otherwise H-terminated Si(110), reaction GeCl2(g) → GeCl2* (addition to dangling bonds; the Ge atom bridges the two sites) at two bonded surface atoms (bare Si and bare Si), in-plane supercell area 1.25 nm² / r2SCAN+rVV10 (remark: not checked against measurements; one of the step's bonds has already formed) / pre-reaction adsorption energy, negative when bound -0.99 eV
α-cristobalite SiO2(101) with 4.9 F per nm², etch step (*O)SiF3 + CH3F(g) → *OCH3 + SiF4(g) (CH3F breaking the last Si-O back bond; once the site has reacted with 2 HF), 1.63 nm² cell / rev-vdW-DF2//r2SCAN+rVV10 (remark: not checked against measurements) / binding energy of the reactant on the surface before reaction (negative if bound) -0.37 eV / energy of reaction between the separated reactants and the separated products -0.34 eV / energy change from the separated reactants to the products as adsorbed, desorption not included -0.46 eV / desorption energy of the volatile product 0.12 eV